CuAu-I ordered InGaAs2 (P-4m2), Ta on Ga's site, an ordered alloy, in its lowest form at each charge by HSE06 (remark: not checked against measurements) → Ω_rel for q = +2 with E_F at the valence-band maximum 11.8 Å^3, ΔV_rel (q = +2, E_F = E_C) 45.0 Å^3, change in formation energy per unit tensile biaxial strain in the (001) plane for charge state +2 with the Fermi level at the valence band maximum -126 meV/%, sensitivity of the formation energy to tensile strain along [100] of the tetragonal unit cell with transverse directions stress-free, charge state +2, E_F = VBM -61 meV/%